HSE06 hybrid DFT run on Sc4RuCo (space group I422) (remark: without LO-TO splitting) finished: highest phonon wavenumber at q = 0 (without LO–TO splitting) = 263 cm-1
HSE06 hybrid DFT run on AlCuGa2La (space group I-4m2) (remark: without LO-TO splitting) finished: highest phonon wavenumber at q = 0 (without LO–TO splitting) = 292 cm-1
PET-OMat-S+D3(BJ) (machine-learned potential) run on carbon ditelluride (space group Pa-3), under an applied pressure of 6 GPa (remark: without LO-TO splitting) finished: highest phonon wavenumber at q = 0 (without LO–TO splitting) = 1017 cm-1
MACE-MPA-0 (machine-learned potential) run on Ag2AlGaSe4 (space group I-42m) (remark: without LO-TO splitting) finished: highest phonon wavenumber at q = 0 (without LO–TO splitting) = 331 cm-1
DFT (PBEsol) run on AsP2Ta2Zr (space group Amm2) (remark: without LO-TO splitting) finished: highest phonon wavenumber at q = 0 (without LO–TO splitting) = 354 cm-1
DFT (PBEsol) run on ordered Mg0.75Hg0.25O (space group P3m1) (remark: without LO-TO splitting) finished: highest phonon wavenumber at q = 0 (without LO–TO splitting) = 638 cm-1
DFT (PBEsol) run on CdLi2P2Zn (space group R3m) (remark: without LO-TO splitting) finished: highest phonon wavenumber at q = 0 (without LO–TO splitting) = 393 cm-1
DFT (PBEsol) run on Al2Co3Nb (space group P4/mmm), under an applied pressure of 5 GPa (remark: without LO-TO splitting) finished: highest phonon wavenumber at q = 0 (without LO–TO splitting) = 402 cm-1